Calculated properties

compound & symmetry & case & functional & remark & result \\
\hline
SiGe & No. 40 & strained +3% in shear between [001] and [010] & DFT (PBE) & - & average distance from each atom to its closest neighbor 2.401 angstrom; minimum first-shell distance around Si 2.367 angstrom; d_max from Si to its first coordination shell 2.473 angstrom \\
GaLi₃K₂O₄ & No. 14 & (001) in-plane biaxial strain of +1.6%, no out-of-plane cell relaxation & DFT (PBE) & - & average distance from each atom to its closest neighbor 2.087 angstrom; minimum first-shell distance around K 2.751 angstrom; d_max from K to its first coordination shell 3.103 angstrom \\
Mg₂NF & No. 160 & keeping the Co₂NF lattice & DFT (PBEsol) & - & average distance from each atom to its closest neighbor 1.876 angstrom; d_avg (Mg site to first-shell neighbours) 1.849 angstrom \\
VAlAs₂I₂ & No. 38 & +3% strain along the [100] axis, no transverse cell relaxation & PBE+D3(BJ) & - & average distance from each atom to its closest neighbor 2.678 angstrom; minimum first-shell distance around Al 2.547 angstrom; d_max from Al to its first coordination shell 2.550 angstrom \\
MgCd2ZnO4 & P3m1 & +2.4% biaxial strain in the (10-10) plane, other dimensions held & DFT (PBEsol) & - & average distance from each atom to its closest neighbor 2.070 angstrom; minimum first-shell distance around Mg 2.003 angstrom; d_max from Mg to its first coordination shell 2.070 angstrom \\
TiPS₃ & No. 148 & keeping the TiPSe₃ lattice & PBE+D3(BJ) & - & average distance from each atom to its closest neighbor 2.213 angstrom; d_avg (S site to first-shell neighbours) 2.130 angstrom \\
FeMoPBi & No. 6 & keeping the FeMoPSb lattice & DFT (PBE) & - & average distance from each atom to its closest neighbor 2.371 angstrom; d_avg (Bi site to first-shell neighbours) 2.798 angstrom \\
InSi₂NbO₈ & No. 119 & keeping the InSi₂VO₈ lattice & DFT (PBEsol) & - & average distance from each atom to its closest neighbor 1.689 angstrom; Nb-site bond length averaged over the 8 nearest neighbours 2.085 angstrom \\
OsV₆Ge & No. 200 & +3% strain along the [110] axis, no transverse cell relaxation & DFT (PBE) & - & average distance from each atom to its closest neighbor 2.449 angstrom; minimum first-shell distance around Ge 2.687 angstrom; d_max from Ge to its first coordination shell 2.741 angstrom \\
W₄S₃Se₅ & No. 8 & (100) in-plane biaxial strain of +1.5%, no out-of-plane cell relaxation & PBE+D3(BJ) & - & average distance from each atom to its closest neighbor 2.472 angstrom; minimum first-shell distance around Se 2.538 angstrom; d_max from Se to its first coordination shell 2.546 angstrom \\
VTaO₅ & No. 11 & strained +3.6% in shear between [100] and [010] & PBE+D3(BJ) & doubtful: the cells may differ in a second way, such as a distortion that only some of them made, so their differences needn't come from the stated change & average distance from each atom to its closest neighbor 1.784 angstrom; d_max from O to its first coordination shell 2.120 angstrom \\
wurtzite cadmium monosulfide & No. 186 & (0001) in-plane biaxial strain of -2.4%, no out-of-plane cell relaxation & DFT (PBE) & - & average distance from each atom to its closest neighbor 2.526 angstrom; minimum first-shell distance around S 2.526 angstrom; d_max from S to its first coordination shell 2.534 angstrom \\